DFT results

crystal  space group  functional  theoretical band gap Eg [eV]
CaO2Zn  P3121  HSE06 hybrid DFT  4.02